{"formula": "zinc-blende HgSe", "sg": "F-43m", "case": "point defect Fe_Hg, substitution level 1/27", "xc": "r²SCAN", "remark": "doubtful: the moment doesn't fit the electron count, so bands are partly filled on this k-mesh", "calculated occupied-unoccupied gap [eV]": 0.000}
{"formula": "GeSe", "sg": "Cm", "case": "neutral Cu interstitial, 30-atom cell", "xc": "PBEsol", "calculated occupied-unoccupied gap [eV]": 0.000}
{"formula": "Bi6TeO12", "sg": "R-3", "case": "point defect P_O (next to 1 Te), substitution level 1/24", "xc": "r2SCAN+D3(BJ)-ATM", "calculated occupied-unoccupied gap [eV]": 0.808}
{"formula": "Ti3SiO8", "sg": "Pm", "case": "point defect V_O^{0} (site 3 of 8), 24-atom supercell", "xc": "SCAN0", "calculated occupied-unoccupied gap [eV]": 3.425}
{"formula": "La3CrAlS7", "sg": "P63", "case": "point defect V_La^{0}, 24-atom supercell", "xc": "PBEsol", "remark": "doubtful: the cell isn't fully relaxed", "calculated occupied-unoccupied gap [eV]": 0.000}
{"formula": "wurtzite ZnS", "sg": "P63mc", "case": "Ir substituting for Zn, 1 in 18", "xc": "PBEsol", "calculated occupied-unoccupied gap [eV]": 0.388}
{"formula": "hexagonal-diamond Ge", "sg": "P63/mmc", "case": "point defect Au_Ge, substitution level 1/48", "xc": "PBEsol", "calculated occupied-unoccupied gap [eV]": 0.000}
{"formula": "Zn2SiO4 phase II", "case": "point defect Na_Si, substitution level 1/6", "xc": "LC-ωPBE", "calculated occupied-unoccupied gap [eV]": 0.000, "cell spin magnetic moment [μ_B]": 3, "largest atomic spin magnetic moment [μ_B]": 0.629}
{"formula": "Cd5ZnS5Te", "sg": "P3m1", "case": "point defect V_S^{0} (site 2 of 5), 36-atom supercell", "xc": "PBEsol", "calculated occupied-unoccupied gap [eV]": 0.019}
{"formula": "Cd2HgS3", "sg": "P1", "case": "Cu substituting for Cd (site 2 of 3), 1 in 12", "xc": "LDA", "calculated occupied-unoccupied gap [eV]": 0.000}
{"formula": "B20 RuGe", "sg": "P213", "case": "point defect Be_Ru, 25% Be-doped", "xc": "SCAN+rVV10", "calculated occupied-unoccupied gap [eV]": 0.086}
{"formula": "Bi2Si3O9", "sg": "P63/m", "case": "Pt substituting for Si, 1 in 6", "xc": "r²SCAN", "calculated occupied-unoccupied gap [eV]": 0.522}